* trigonal Ba<sub>2</sub>Sc<sub>8</sub>Mg<sub>7</sub>Zr<sub>16</sub>C<sub>19</sub> [P-3m1]: DFT (r2SCAN) surface energy of the most stable facet and termination 0.38 J m-2, work function Φ for the most stable facet and termination 2.37 eV
* orthorhombic Ba<sub>2</sub>Sc<sub>12</sub>Pd<sub>10</sub>CuSb<sub>12</sub>S<sub>2</sub> [Pmm2]: DFT (r2SCAN) surface energy of the most stable facet and termination 0.84 J m-2
* MgTi2ON2 [P4/nmm]: DFT (r2SCAN) surface energy of the most stable facet and termination 1.06 J m-2, work function Φ for the most stable facet and termination 1.56 eV
* trigonal Ra<sub>5</sub>Sb<sub>4</sub>Te<sub>3</sub> [P-3m1]: r2SCAN+rVV10 surface energy of the most stable facet and termination 0.43 J m-2
* tetragonal BaLa<sub>2</sub>SnOS [P4/nmm]: r2SCAN+rVV10 surface energy of the most stable facet and termination 0.46 J m-2, work function Φ for the most stable facet and termination 2.22 eV
* cubic Ca<sub>2</sub>N [Fd-3m]: r2SCAN+rVV10 surface energy of the most stable facet and termination 0.71 J m-2, work function Φ for the most stable facet and termination 2.72 eV
* tetragonal Sr<sub>8</sub>O<sub>7</sub> [P4/mmm]: r2SCAN+rVV10 surface energy of the most stable facet and termination 0.56 J m-2
* LaRuSi [P4/nmm]: DFT (r2SCAN) surface energy of the most stable facet and termination 0.42 J m-2, work function Φ for the most stable facet and termination 2.32 eV
* hexagonal Mn<sub>5</sub>FeGe<sub>3</sub> [P6<sub>3</sub>/mcm]: DFT (r2SCAN) surface energy of the most stable facet and termination 1.07 J m-2, work function Φ for the most stable facet and termination 4.39 eV
* tetragonal Pd<sub>9</sub>Zn<sub>8</sub>Si<sub>2</sub> [P4/mmm], element: Si: DFT (r2SCAN) surface energy of the most stable facet and termination 1.02 J m-2, work function Φ for the most stable facet and termination 4.77 eV, Si fraction of the lowest-energy surface in top view 57 %
* orthorhombic Sr<sub>3</sub>MgAu<sub>5</sub> [Pmmn]: DFT (r2SCAN) surface energy of the most stable facet and termination 0.48 J m-2, work function Φ for the most stable facet and termination 2.30 eV
* tetragonal Ba<sub>6</sub>Ti<sub>4</sub>O<sub>13</sub>(O<sub>2</sub>) [P4/nmm]: r2SCAN+rVV10 surface energy of the most stable facet and termination 0.56 J m-2